First-principles data

Calculations on a Ba2Cu2Cd2S5(100) slab (space group C2/m) (film thickness 13.2 Å) with r2SCAN+SOC yield a conduction band minimum below the vacuum level of 2.30 eV. Calculations on a 2D form of ordered SnS0.25Se1.75 (space group Cm) (number of layers: 1) with rVV10 (remark: doubtful) yield an ionization potential (IP) of 6.11 eV. With HSE06 hybrid DFT, we obtain for KIn2F7 (space group Cmmm) a theoretical band gap of 6.10 eV. In experiments on CrN (NaCl type), the ordered moment is 2.4 μB (for Cr, low temperature, neutron diffraction). Calculations on CrN (space group I4/mmm) with HSE06 hybrid DFT yield an average DOS within approximately ±0.4 eV of the Fermi level of 0.001 states/eV per atom and a highest spin magnetic moment among all atomic sites of 2.540 Bohr magnetons. With DFT (PBEsol), we obtain for a neutral Zn vacancy in Sc3Cu2Zn (space group P-3m1) (36-atom cell) an average DOS within approximately ±0.4 eV of the Fermi level of 0.902 states/eV per atom. Calculations on Yb6O6SeS2 (space group P-31m) with DFT (PBEsol) yield a Poisson's ratio (Voigt–Reuss–Hill average) of 0.266, a longitudinal acoustic velocity (polycrystalline average) of 5.085 km/s, a v_t (polycrystal) of 2.871 km/s and an elastic-constant Debye temperature T_D of 382.8 K. Calculations on a (110) film of MoMn2Al (about 8 Å thick) with DFT-LDA yield a magnetic moment per atom of 0.49 μB per atom. With PET-OMat-S (machine-learned potential), we obtain for Ta5VNi2 (space group P-4m2) an incompressibility of 192 GPa. With r2SCAN meta-GGA, we obtain for Zn-site Pt (PtZn) in zincite (ZnO) (1 in every 18 substituted) a substitutional energy of 5.31 eV. With r2SCAN meta-GGA, we obtain for a neutral Sr interstitial (Sr(i)) in SrCaTi2N4 (space group P4mm) (32-atom simulation cell) a maximum displacement of a host atom from its unrelaxed position of 2.154 Å. Calculations on Y5CS5 (space group C2/m) with DFT (PBEsol) yield a theoretical band gap of 0.00 eV. Calculations on MgCdSTe (space group Pmc21) with DD-RSH-CAM yield a theoretical band gap of 2.53 eV. With r2SCAN+rVV10, we obtain for a MgHf2Ir3(110) slab (space group P4/mmm) (film thickness 8.9 Å) a surface energy of 2.23 J m-2. Calculations on an AuAg2Sn(100) slab (space group I-4m2) (film thickness 6.5 Å) with r2SCAN+rVV10 yield a work function Φ of 4.40 eV. With DFT (PBEsol), we obtain for BaVSnF6 (space group P1) a highest spin magnetic moment among all atomic sites of 2.225 Bohr magnetons. Calculations on a neutral La vacancy (VLa) (site 1 of 2) in La2Y3LuO9 (space group P3m1) (45-atom simulation cell) with r2SCAN meta-GGA yield an average outward relaxation of the first-neighbor shell around the defect of 0.196 Å and a maximum displacement of a host atom from its unrelaxed position of 0.330 Å.